{"formula": "hydroxylated monoclinic HfO2(001), with 7.6 bridging OH per nm²", "case": "Hf atom (in C4H12HfN2; bonded to 2 N, and to 3 O of the surface) of the adsorbed product of the step O-H* + O-Hf(NMe2)3* → (O)2Hf(NMe2)2* + HNMe2 (earlier: Hf(NMe2)4 binds at O-H and loses NMe2 as HNMe2), coverage 0.95 per nm²", "xc": "r²SCAN ΔSCF on r²SCAN+rVV10 geometries", "remark": "not checked against measurements; the product may have lower forms; less sure for a transition metal in a compound", "Hf 4f7/2 CLS (reference: Hf bonded to 4 N in gas-phase TDMAHf) [eV]": 0.68, "initial-state contribution to the Hf 4f7/2 core-level shift relative to Hf bonded to 4 N in gaseous Hf(NMe2)4 [eV]": 1.46, "final-state part of the Hf 4f7/2 CLS vs. Hf bonded to 4 N in gas-phase TDMAH [eV]": -0.78}
{"formula": "β-Si3N4(10-10) termination carrying 4.5 NH2 + 4.5 NH per nm²", "case": "Hf atom (bonded to 4 N, and to 2 N of the surface) of intact adsorbed Hf(NMe2)4, areal coverage of 0.76 per square nanometer", "xc": "PBEsol ΔSCF on r²SCAN+rVV10 geometries", "remark": "not checked against measurements; less sure for a transition metal in a compound", "Hf 4f7/2 CLS (reference: Hf bonded to 4 N in gas-phase TDMAHf) [eV]": -1.61}
{"formula": "bare Ru(0001)", "case": "Hf atom (bonded to 4 O, and to Ru of the surface) of intact adsorbed Hf(OtBu)4, coverage 0.63 per nm²", "xc": "PBEsol ΔSCF on r²SCAN+rVV10 geometries", "remark": "not checked against measurements; less sure for a transition metal in a compound", "core-level Hf 4f7/2 binding-energy shift (relative to Hf bonded to 4 O in gaseous Hf(OtBu)4, after adding the adsorbate-free surface's work function) [eV]": -0.48}
{"formula": "hydroxylated anatase TiO2(001), with 4.7 terminal OH per nm²", "case": "Hf atom (bonded to 4 Br, and to 4 O of the surface) of intact adsorbed HfBr4, coverage 0.78 per nm²", "xc": "HSE06 ΔSCF on r²SCAN+rVV10 geometries", "remark": "not checked against measurements; the real surface's full reconstruction is left out; less sure for a transition metal in a compound", "hafnium 4f7/2 core-electron binding energy shift (ΔCEBE) from Hf bonded to 4 Br in gaseous HfBr4 [eV]": -1.45}
{"formula": "amorphous SiO2 with 4.1 OH per nm²", "case": "Hf atom (in C12H28HfO4; bonded to 4 O, and to O of the surface) of reacted Hf(OiPr)4 (split into C9H21HfO3 (on O) and C3H7O (on Si)), coverage 0.34 per nm²", "xc": "PBEsol ΔSCF on r²SCAN+rVV10 geometries", "remark": "not checked against measurements; one small patch, and a learned potential made the glass; the surface is metastable, as it has a lower form; other products may be lower; less sure for a transition metal in a compound", "core-level Hf 4f7/2 binding-energy shift (relative to Hf bonded to 4 O in gaseous Hf(OiPr)4) [eV]": 0.04}
{"formula": "Mo(110) with one threefold-site O atom per two top-layer Mo atoms (2×1 periodicity)", "case": "Hf atom (in C13H17HfO; bonded to O and 10 C, and to O of the surface) of reacted Hf(MeCp)2Me(OMe) (split into C13H17HfO (on Mo and O) and CH3 (on Mo)), areal coverage of 0.55 per square nanometer", "xc": "RPBE ΔSCF on r²SCAN+rVV10 geometries", "remark": "not checked against measurements; other products may be lower; less sure for a transition metal in a compound", "core-level Hf 4f7/2 binding-energy shift (relative to Hf bonded to O and 11 C in gaseous Hf(MeCp)2Me(OMe), after adding the adsorbate-free surface's work function) [eV]": 0.34}
{"formula": "bare SnO2 rutile (110) surface", "case": "Hf atom (in C9H17HfN2; bonded to 2 N and 5 C, and to O of the surface) of reacted HfCp(NMe2)3 (split into C9H17HfN2 (on O) and C2H6N (on Sn)), areal coverage of 0.78 per square nanometer", "xc": "r²SCAN ΔSCF on r²SCAN+rVV10 geometries", "remark": "not checked against measurements; other products may be lower; less sure for a transition metal in a compound", "shift in Hf 4f7/2 binding energy from that of Hf bound to 3 N and 5 C in tris(dimethylamido)cyclopentadienylhafnium vapour [eV]": 1.71, "initial-state part of the Hf 4f7/2 shift (relative to Hf bonded to 3 N and 5 C in gaseous HfCp(NMe2)3) [eV]": 2.75, "final-state (screening) part of the Hf 4f7/2 shift (relative to Hf bonded to 3 N and 5 C in gaseous HfCp(NMe2)3) [eV]": -1.04}
{"formula": "AlN(10-10), with one NH2 on each top Al and one H on each top N", "case": "Hf atom (bonded to 4 N, and to N of the surface) of intact adsorbed Hf(NMe2)4, coverage 1.08 per nm²", "xc": "HSE06 ΔSCF on r²SCAN+rVV10 geometries", "remark": "not checked against measurements; less sure for a transition metal in a compound", "Hf 4f7/2 CLS (reference: Hf bonded to 4 N in gas-phase TDMAHf) [eV]": -1.27}